First-principles data

- In5P2As3 (Cm), at 1.5 GPa: hybrid DFT (HSE06) (remark: without LO-TO splitting) top zone-centre optical mode 333 cm⁻¹
- Pb5Sn2S5Se2 (R3m): LC-ωPBE+SOC calculated direct band gap 3.436 eV
- TiN (titanium nitride) (P-6m2), fixed MoN cell: hybrid DFT (HSE06) (remark: without LO-TO splitting) top zone-centre optical mode 469 cm⁻¹
- CsPdBr3 (cesium palladium bromide) (C2/m), +1.5% isotropic strain within the (100) plane: DFT (PBEsol) lowest optical phonon frequency at Γ (imaginary shown as negative) 19.68 cm⁻¹
- ZrRh2Zn intermetallic (Fm-3m): hybrid DFT (HSE06) atomic volume 15.3 A^3/atom
- Mg3V2O8 (magnesium vanadium oxide) (Cmce), +1.2% uniaxial strain parallel to [001]: hybrid DFT (HSE06) calculated direct band gap 4.970 eV; vs measured: unstrained Mg3V2O8 (Cmce): optical gap 3.85 eV (fundamental absorption boundary, optical absorption)
- Ti2ZnGa intermetallic (P4/mmm): DFT (r2SCAN) formation energy from the elements -0.38 eV per atom
- RbZnBiF6 (rubidium zinc bismuth fluoride) (P312): r2SCAN+D3(BJ) mean clamped-ion dielectric constant 2.203, mean long-wavelength refractive index 1.484, refractive index difference ne − no -0.103
- Fe2RuAl3 intermetallic (P4/mmm): HSEsol (remark: doubtful: it relaxed to a cell whose proportions differ from the given one's by over 8%) atomic volume 12.9 A^3/atom
- Nb2VZn intermetallic (P4/mmm): DFT (r2SCAN) ab-plane electron-phonon resistivity at 300 K 38.04 μΩ-cm, phonon contribution to the c-axis resistivity at 300 K 49.16 μΩ-cm, electron-phonon coupling parameter 0.892, electronic mean free path ℓ at 300 K 2.544 nm
- BaLaPd2As2 (barium lanthanum palladium arsenide) (P-3m1): DFT (LDA) formation energy from the elements -1.13 eV per atom
- In4BPAs4 (Imm2): DFT (r2SCAN) formation energy from the elements -0.12 eV per atom
- Nb2SSe3 (P3m1): rVV10 K0 48 GPa
- rhombohedral Al4C3, +1.12% shear, axes [1-100] and [0001]: DFT (PBEsol) strain-induced change in total energy 0.471 meV/atom, shear stress 1.182 GPa
- In2PbCl6 (indium lead chloride) (R3), fixed In2PbBr6 cell: DD-r2SCANH+SOC calculated direct band gap 4.814 eV
- In4S5Te (C2/m): PET-OMAD-S (machine-learned potential) atomic volume 24.1 A^3/atom
- RuAl2 intermetallic (I4/mmm), +2.25% uniaxial strain parallel to [001]: N12 lowest optical phonon frequency at Γ (imaginary shown as negative) 236.6 cm⁻¹
- TiMo6 intermetallic (R-3m), fixed VMo6 cell: DFT (r2SCAN) ab-plane electron-phonon resistivity at 300 K 5.903 μΩ-cm, phonon contribution to the c-axis resistivity at 300 K 7.415 μΩ-cm, electron-phonon coupling parameter 0.246, electronic mean free path ℓ at 300 K 15.88 nm
- α-BeI2 (Ibam): vdW-DF3-opt1 calculated direct band gap 4.065 eV
- CdMg2SeTe2 (I-4m2): DFT (PBEsol) orientationally averaged effective hole mass (harmonic average) 0.327 m0, modulus of rigidity (Hill average) 13.32 GPa, VRH-averaged elastic modulus E 36.07 GPa, elastic tensor component C11 64.63 GPa, elastic tensor component C12 27.00 GPa
- TaIr intermetallic (Cmcm): DFT (PBEsol) K0 282 GPa
- F (C2/m): r2SCAN+rVV10 calculated direct band gap 2.984 eV
- Ca3MgCu2 (P4/mmm), +0.5% biaxial strain in the (100) plane: BEEF-vdW calculated Eg 0.00 eV
- SiSn (P63mc): DFT (r2SCAN) calculated Eg 0.67 eV